Task: estimate the TASK result for InGa2P3 (Cc).
Answer: computed smallest vertical gap minus fundamental gap at the TASK level 0.04 eV

Task: estimate the TASK result for C4O2N10 (P21/c).
Answer: computed smallest vertical gap minus fundamental gap at the TASK level 0.00 eV

Q: What does TASK give for Ti2Si2O7 (C2/m)?
A: The computed smallest vertical gap minus fundamental gap at the TASK level is 0.00 eV.

Q: What does TASK give for ScAlCO (R-3m)?
A: The computed smallest vertical gap minus fundamental gap at the TASK level is 0.78 eV.

Q: What does TASK give for LiAlCl4 (P-42c)?
A: The computed smallest vertical gap minus fundamental gap at the TASK level is 0.25 eV.

Q: What does TASK give for spinel ZnGa2O4 (Fd-3m)?
A: The computed smallest vertical gap minus fundamental gap at the TASK level is 0.17 eV.

Q: What does TASK give for CdTiO3 (Pna21)?
A: The computed smallest vertical gap minus fundamental gap at the TASK level is 0.02 eV.

Q: What does TASK give for InAl2P3 (Cc)?
A: The computed smallest vertical gap minus fundamental gap at the TASK level is 0.20 eV.

Task: estimate the TASK result for stannite-type Cu2ZnSiTe4.
Answer: computed smallest vertical gap minus fundamental gap at the TASK level 0.12 eV

Task: estimate the TASK result for ZnBeGe2N4 (Pc).
Answer: computed smallest vertical gap minus fundamental gap at the TASK level 0.00 eV

Task: estimate the TASK result for NaCa2Ge3O8(OH) (P-1).
Answer: computed smallest vertical gap minus fundamental gap at the TASK level 0.00 eV

Task: estimate the TASK result for BaSrO2 (R-3m).
Answer: computed smallest vertical gap minus fundamental gap at the TASK level 0.00 eV

Task: estimate the TASK result for quartz-type GaAsO4.
Answer: computed smallest vertical gap minus fundamental gap at the TASK level 0.06 eV

Q: What does TASK give for GeSiO4 (I-4)?
A: The computed smallest vertical gap minus fundamental gap at the TASK level is 0.05 eV.

Q: What does TASK give for Na2ZnGeO4 (Pc)?
A: The computed smallest vertical gap minus fundamental gap at the TASK level is 0.10 eV.

Q: What does TASK give for Na3CuO2 (Ibam)?
A: The computed smallest vertical gap minus fundamental gap at the TASK level is 0.08 eV.

Q: What does TASK give for Cd2Ge2As3P (C2)?
A: The computed smallest vertical gap minus fundamental gap at the TASK level is 0.00 eV.

Task: estimate the TASK result for Sr2Sc2(B2O5)(BO3)2 (P-1).
Answer: computed smallest vertical gap minus fundamental gap at the TASK level 0.06 eV

Task: estimate the TASK result for MgScAlO4 (R3m).
Answer: computed smallest vertical gap minus fundamental gap at the TASK level 0.28 eV

Task: estimate the TASK result for 2H-CuScO2 (P63/mmc).
Answer: computed smallest vertical gap minus fundamental gap at the TASK level 0.01 eV

Q: What does TASK give for Ca3UO6 (R-3)?
A: The computed smallest vertical gap minus fundamental gap at the TASK level is 0.00 eV.

Task: estimate the TASK result for MgZn2Se3 (Cc).
Answer: computed smallest vertical gap minus fundamental gap at the TASK level 0.00 eV

Q: What does TASK give for Mg2TaN3 (Cmc21)?
A: The computed smallest vertical gap minus fundamental gap at the TASK level is 0.15 eV.

Task: estimate the TASK result for K2Cd3GeP4 (P-3m1).
Answer: computed smallest vertical gap minus fundamental gap at the TASK level 0.00 eV